DFT results

a-InGaZnO (In:Ga:Zn = 1:1:4), Ga atom (with a share of the trapped electrons; neighbours O at 1.84, 1.96 and 2.08 Å; nearest metal Zn at 2.41 Å; 2.56 Å from the defect) at interstitial H (charge -1; as a hydroxyl; nearest metals Zn at 2.2 Å, Zn at 2.4 Å, Zn at 2.4 Å, Ga at 2.6 Å and In at 2.9 Å); LAK on r2SCAN geometries (remark: such values missed their lab check; a learned potential made the glass; it may ionize in a larger cell; metals trap two of the electrons, and in HSE06 such forms are almost never as stable as charge +1); NQCC C_Q for Ga-71: -37.0 MHz; quadrupolar asymmetry parameter η<sub>Q</sub>: 0.53
reduced-density amorphous InGaZnO<sub>4</sub> (ρ = 4.75 g cm⁻³), Ga atom (bonded to 4 O; 2.44 Å from the defect) at an O vacancy holding two H (charge +2; as one H on metal and a hydroxyl; the missing O was bonded to 2 In and 1 Ga; nearest metals Ga at 1.7 Å, In at 2.0 Å, In at 2.4 Å, Ga at 3.3 Å and Zn at 3.8 Å); HSE06 on r2SCAN geometries (remark: such values missed their lab check; a learned potential made the glass); NQCC C_Q for Ga-71: 22.1 MHz